Computed values

We ran r2SCAN on hydrogen trapped by the nitrogen vacancy in Ti2N (dititanium nitride) (P4_2/mnm) (H next to 6 Ti) and found that its nearest H–Ti separation is 2.03 Å and its distance from H to the nearest ideal N lattice site (vacant) is 0.00 Å.

When interstitial H in TiSi (Pnma) (most stable site, H next to 4 Ti and 4 Si) is calculated with r2SCAN, the nearest H–Ti separation is 1.96 Å, the nearest H–Si separation is 2.41 Å and the distance between the H atom and the closest Ti site of the perfect lattice is 1.99 Å.

We ran r2SCAN on H occupying an interstitial site at the (131) twin boundary of C54-structured TiSi2 (1.37 solute atoms per nm², with a the shortest axis and c the longest) and found that its nearest-neighbour H–Ti spacing (minimum) is 1.88 Å, its nearest-neighbour H–Si spacing (minimum) is 2.04 Å, its Bader charge on the hydrogen solute is -0.54 e and its normal expansion relative to the clean grain boundary is 0.03 Å.